First-principles data

With harmonic transition-state theory on RPBE//rev-vdW-DF2, we obtain for CH$_3$CH$_2$I* → CH$_2$CH$_2$I* + H* on ethylbenzene-precovered Mo(110) (1.7 molecules/nm²) (1.75 nm² cell, PhEt: ethylbenzene) (remark: the layer rearranges into a higher form than its reference, and a lower one may exist; the search may have missed a lower arrangement of the layer; the saddle is mainly another motion than the bond's breaking; may be too fast, as any rise to the separated fragments isn't counted; a reactant or product has no intact minimum; further bonds break past the saddle) a 200 °C forward rate constant, log10(k/s⁻¹) of 6.4, a 300 °C forward rate constant, log10(k/s⁻¹) of 7.4 and a 400 °C forward rate constant, log10(k/s⁻¹) of 8.2.
Calculations on the etch step (*Ge)2(*GeBr)GeBr + Cl(g) → (*Ge)2GeBrCl + *GeBr• (Cl• breaking the Ge-Ge dimer bond) on Ge(100)-(2×1):Br with one Br on each dimer atom (cell area 1.28 nm²) with r2SCAN+rVV10 (remark: this method missed its lab check on barriers; a barrierless path may exist; semilocal DFT tends to lower or remove radicals' barriers) yield a reverse activation barrier, E$_a$,rev of 0.06 eV.